{"formula": "ZnZr3N", "sg": "Pm-3m", "xc": "r2SCAN meta-GGA", "reflectance at a wavelength of 450 nm [%]": 58, "reflectance at a wavelength of 550 nm [%]": 50, "reflectance at a wavelength of 633 nm [%]": 52, "reflectance at a wavelength of 650 nm [%]": 50}